DFT results

Q: What does SevenNet-l3i5 (machine-learned potential) give for MnRuP in P-62m (remark: not the ground state)?
A: The formation energy from the elements is -0.50 eV atom⁻¹.

Q: What does MACE-MPA-0 (machine-learned potential) give for Bi2TeO6 in Cmce?
A: The formation energy from the elements is -1.33 eV atom⁻¹.

Q: What does GGA-PBEsol give for rhombohedral Sr3NiO4 in R-3c, #167?
A: The formation energy from the elements is -2.29 eV atom⁻¹.

Task: estimate the WC result for orthorhombic ZrNb3MoN5 in Imm2, #44 (remark: doubtful: it includes the strain energy of another functional's geometry).
Answer: formation energy from the elements -1.36 eV atom⁻¹

Task: estimate the MACE-MPA-0+D3(BJ) (machine-learned potential) result for HgMg4Se2Te3 in R3m.
Answer: formation energy from the elements -0.80 eV atom⁻¹

Task: estimate the revTPSS result for Nb2MnIn in P4/mmm (remark: doubtful: it includes the strain energy of another functional's geometry).
Answer: formation energy from the elements -0.02 eV atom⁻¹

Task: estimate the GGA-PBEsol result for Cr2ZnGa in I4/mmm (remark: doubtful).
Answer: formation energy from the elements 0.13 eV atom⁻¹

Task: estimate the HSE06 result for tetragonal Pt4Si in P4/nmm, #129 (remark: doubtful: it includes the strain energy of another functional's geometry).
Answer: formation energy from the elements -0.57 eV atom⁻¹

Task: estimate the WC result for tetragonal CsRbVF2Br4 in I-4m2, #119 (remark: doubtful: it includes the strain energy of another functional's geometry).
Answer: formation energy from the elements -1.93 eV atom⁻¹

Task: estimate the GGA-PBEsol result for orthorhombic AgMnTiTe4 in Imma, #74.
Answer: formation energy from the elements -0.30 eV atom⁻¹

Q: What does MACE-MPA-0 (machine-learned potential) give for orthorhombic Fe2Pd3Pt3 in Fmmm, #69?
A: The formation energy from the elements is -0.17 eV atom⁻¹.

Task: estimate the r²SCAN result for SrSnSe2 in Pmc21.
Answer: formation energy from the elements -1.40 eV atom⁻¹

Task: estimate the HSE06+D3(BJ) result for trigonal Sn2ZrSe4Te2 in P-3m1, #164 (remark: doubtful: it includes the strain energy of another functional's geometry).
Answer: formation energy from the elements -0.66 eV atom⁻¹

Task: estimate the GGA-PBEsol result for Mg2Zn3O5 in Imm2.
Answer: formation energy from the elements -1.97 eV atom⁻¹

Task: estimate the rev-vdW-DF2 result for monoclinic Hf2VS4Te2 in Cm, #8.
Answer: formation energy from the elements -1.16 eV atom⁻¹

Q: What does GGA-PBEsol give for K2TiPoO6 in Fm-3m?
A: The formation energy from the elements is -1.81 eV atom⁻¹.

Task: estimate the LDA result for monoclinic ordered Ga0.75Al0.25Sb in Cm, #8.
Answer: formation energy from the elements -0.15 eV atom⁻¹

Q: What does AM05 give for tetragonal ordered Mg0.25Cd0.5Zn0.25Se in P-42m, #111?
A: The formation energy from the elements is -0.71 eV atom⁻¹.

Q: What does r²SCAN give for cubic PdTaF6 in Fm-3m, #225?
A: The formation energy from the elements is -2.69 eV atom⁻¹.

Task: estimate the GGA-PBEsol result for rhombohedral Sn2LaTaO6 in R-3, #148.
Answer: formation energy from the elements -2.38 eV atom⁻¹

Q: What does OFR2 give for orthorhombic NiRuAl3 in Cmmm, #65 (remark: doubtful: it includes the strain energy of another functional's geometry)?
A: The formation energy from the elements is -0.57 eV atom⁻¹.

Task: estimate the HSE06 result for hexagonal Nb3ZrSi2Sn2 in P-6m2, #187.
Answer: formation energy from the elements -0.39 eV atom⁻¹

Q: What does PET-MAD-S 1.6 (machine-learned potential) give for rhombohedral ordered Sc0.5Ga0.5N in R-3m, #166?
A: The formation energy from the elements is -1.20 eV atom⁻¹.

Task: estimate the r²SCAN result for tetragonal SrCuZnAs2 in I-4m2, #119.
Answer: formation energy from the elements -0.65 eV atom⁻¹

Task: estimate the SCAN result for hexagonal W4AlGeC2 in P-6m2, #187 (remark: doubtful: it includes the strain energy of another functional's geometry).
Answer: formation energy from the elements 0.19 eV atom⁻¹

Q: What does GGA-PBEsol give for tetragonal Rh3Ni3Ru2Al8 in P4/mmm, #123 (P4/mmm order with 83% unlike pairs)?
A: The formation energy from the elements is -0.82 eV atom⁻¹.

Task: estimate the LDA result for CoAuPd4Sn6 in P-3m1 (remark: doubtful: it includes the strain energy of another functional's geometry).
Answer: formation energy from the elements -0.43 eV atom⁻¹

Task: estimate the LDA result for cubic TiFe4In in F-43m, #216 (remark: doubtful).
Answer: formation energy from the elements -0.22 eV atom⁻¹

Task: estimate the HSE06 result for hexagonal KLuO2 in P63/mmc, #194.
Answer: formation energy from the elements -2.86 eV atom⁻¹

Q: What does r²SCAN give for trigonal AuAg2SnBi in P3m1, #156?
A: The formation energy from the elements is 0.17 eV atom⁻¹.

Task: estimate the r²SCAN result for monoclinic BaPd2O4 in P21/m, #11 (remark: doubtful: two programs disagree under PBEsol).
Answer: formation energy from the elements -1.23 eV atom⁻¹

Q: What does LDA give for cubic Ta3MoC4 in Pm-3m, #221 (remark: doubtful: it includes the strain energy of another functional's geometry)?
A: The formation energy from the elements is -0.48 eV atom⁻¹.